Calculated properties

Within r²SCAN+rVV10, AuGaSe₂ (Cc) is found to have an effective mass of holes in the c direction of 0.27 m₀, a m*h,b of 0.35 m₀ and a mh* (⊥ bc plane) of 1.9 m₀.
Ba₂SrGe₁₂O₂₇ (C2) was studied in r²SCAN, where its effective mass of holes in the c direction equals 1.9 m₀.
Within r²SCAN, RhRuTaO₆ (P4₂nm) is found to have a m* of holes parallel to the (001) plane of 2.7 m₀ and an effective mass of holes in the c direction of 6.1 m₀.
Within r²SCAN+rVV10, Ba2InSbTe5 (Pnma) is found to have a m*h,b of 0.32 m₀, a mh* along a of 0.57 m₀ and an effective mass of holes in the c direction of 5.1 m₀.
C₇H₁₁NO₄ (P2₁) was studied in r²SCAN+rVV10, where its effective mass of holes at an angle of 20° to [101] equals 1.8 m₀, its m*h,b equals 7.4 m₀ and its effective mass of holes at an angle of 11° to [101̄] equals 14 m₀.
Within r²SCAN, FeGa₂Se₃S (P1) is found to have an effective hole mass along a direction 2° from the a axis of 1.9 m₀ and a mh* (9° from b) of 39 m₀.
VO(SeO₄) (C2/c) was studied in r²SCAN, where its mh* (⊥ bc plane) equals 7.9 m₀, its m*h,b equals 22 m₀ and its effective mass of holes in the c direction equals 25 m₀.
Within r²SCAN, PbAmF₇ (P2₁) is found to have a m*h,b of 14 m₀.
Rb₂US₄ (I4/mmm) was studied in r²SCAN+rVV10, where its m* of holes parallel to the (001) plane equals 1.1 m₀ and its effective mass of holes in the c direction equals 1.3 m₀.
Within r²SCAN, Ag₂PdO₂ (Immm) is found to have a mh* along a of 0.32 m₀, a m*h,b of 1.1 m₀ and an effective mass of holes in the c direction of 13 m₀.
BaYCuTe3 (P21/m) was studied in r²SCAN+rVV10, where its m*h,b equals 0.31 m₀, its effective mass of holes at an angle of 14° to [101] equals 1.8 m₀ and its effective mass of holes at an angle of 12° to [101̄] equals 9.5 m₀.
CsRbAs2S4 (C2) was studied in r²SCAN+rVV10, where its effective mass of holes in the c direction equals 1.9 m₀, its mh* (⊥ bc plane) equals 11 m₀ and its m*h,b equals 32 m₀.
C₄H₆HgN₈ (I4₁/a) was studied in r²SCAN+rVV10, where its m* of holes parallel to the (001) plane equals 2.9 m₀.
BiCdSe₂Br (C2/m) was studied in r²SCAN+rVV10, where its m*h,b equals 0.56 m₀, its mh* along a equals 0.74 m₀ and its effective mass of holes in the c direction equals 1.5 m₀.
HgTiTeO6 (P-31c) was studied in r²SCAN, where its m* of holes parallel to the (001) plane equals 1.3 m₀ and its effective mass of holes in the c direction equals 0.93 m₀.
KNa₂P (Pmmn) was studied in r²SCAN+rVV10, where its mh* along a equals 0.66 m₀, its m*h,b equals 3.0 m₀ and its effective mass of holes in the c direction equals 6.4 m₀.
Within r²SCAN, Na₆BiF₁₂ (P1̄) is found to have an effective mass of holes at an angle of 6° to [101̄] of 39 m₀.
TbBe3P3 (R-3) was studied in r²SCAN, where its m* of holes parallel to the (001) plane equals 0.29 m₀ and its effective mass of holes in the c direction equals 0.52 m₀.
Within r²SCAN+rVV10, C₁₅H₁₂O₇ (P1̄) is found to have an effective mass of holes at an angle of 5° to [110] of 25 m₀ and an effective mass of holes at an angle of 3° to [11̄0] of 42 m₀.
Within r²SCAN+rVV10, C₁₁H₁₆ClNO₃ (P1̄) is found to have an effective hole mass along a direction 5° from the a axis of 2.4 m₀ and a hole effective mass at 17° from the normal to the ac plane of 14 m₀.
Within r²SCAN+rVV10, C₁₅H₈ClNO₂ (P1̄) is found to have an effective mass of holes at an angle of 23° to [011̄] of 5.8 m₀, an effective mass of holes at an angle of 10° to [011] of 7.8 m₀ and an effective hole mass along a direction 6° from the a axis of 18 m₀.
Within r²SCAN+rVV10, CsKEu2Sb2 (P4mm) is found to have a m* of holes parallel to the (001) plane of 35 m₀.
Y₂MgS₄ (Pnma) was studied in r²SCAN, where its mh* along a equals 0.44 m₀, its m*h,b equals 1.1 m₀ and its effective mass of holes in the c direction equals 1.6 m₀.
Rb₅NpO₆ (C2/m) was studied in r²SCAN, where its effective mass of holes at an angle of 2° to [101] equals 3.3 m₀, its m*h,b equals 4.3 m₀ and its effective mass of holes at an angle of 4° to [101̄] equals 6.9 m₀.